Simulation summary

SrPbTi2O6 (space group P4/mmm, no. 123) by HSE06 -> calculated smallest direct gap 3.425 eV
PdNi6Cu2Sn3 (space group P-3m1, no. 164), -4.5% equibiaxial strain in (0001) by PBEsol -> strain normal to the (0001) plane 4.457 %
ordered Sn0.375Ge0.625 (space group P3m1, no. 156), at 1 GPa by GFN1-xTB (tight binding) (remark: without LO-TO splitting) -> highest zone-center phonon frequency 243 cm⁻¹
CsGeI3 (space group P4/mbm, no. 127) by PBEsol -> mean electron effective mass 0.07 electron masses
Y2Sc2GaN5 (space group R3m), on the lattice of Y2Sc2InN5 by PBEsol -> calculated smallest direct gap 1.121 eV
KGeI3 (space group Pm-3m) by WC (remark: doubtful: the gap is so narrow that the bands may be inverted) -> mean electron effective mass 0.06 electron masses
Cu3Ag3Sn2 (space group Pmm2, no. 25), +1% equibiaxial strain in (001) by PBEsol -> density of states within about 0.2 eV of the Fermi level 0.263 states/eV per atom, mean in-plane stress, positive in tension 1.113 GPa
LaLuY2O6 (space group Pm, no. 6), -3% [010] uniaxial strain by HSE06 -> calculated smallest direct gap 5.329 eV
Ga5PAs4 (space group R3m) by SevenNet-0+D3(BJ) (machine-learned potential) -> formation energy -0.33 eV per atom
Nb4AlN5 (space group C2/m, no. 12), -3% biaxial (100) strain at constant perpendicular cell length by r2SCAN -> mean distance to the nearest neighbour 2.051 Å, shortest distance from Al to its first shell of neighbours 1.935 Å, longest distance from Al to its first shell of neighbours 2.022 Å
AlB2-type VB2 by LDA -> density of states within about 0.2 eV of the Fermi level 0.384 states/eV per atom, mean Fermi velocity 5.125 10⁵ m/s
TaNb2CN2 (space group P-6m2, no. 187), +1.5% equibiaxial strain in (0001) by PBEsol -> strain normal to the (0001) plane -0.466 %
InGaAl2O6 (space group R3, no. 146), +0.8% [0001] uniaxial strain by SevenNet-l3i5 (machine-learned potential) -> volume 10.1 Å³ per atom
K2Sr8Si3S5 (space group Fmm2, no. 42), at 1 GPa by r2SCAN (remark: doubtful: the average over energy may be far from the value at the Fermi level itself, and can even change the other way) -> density of states within about 0.4 eV of the Fermi level 0.466 states/eV per atom
ordered Hf0.5Ti0.5Se2 (space group P-4m2, no. 115) by PBE -> density 6.590 g/cm³, mean distance to the nearest neighbour 2.627 Å, lattice constant a 4.542 Å, lattice constant c 6.622 Å, mean distance from the Se site to its 2 nearest neighbours 2.627 Å
PtGe (space group F-43m, no. 216) by PET-OMAD-S (machine-learned potential) -> bulk modulus 113 GPa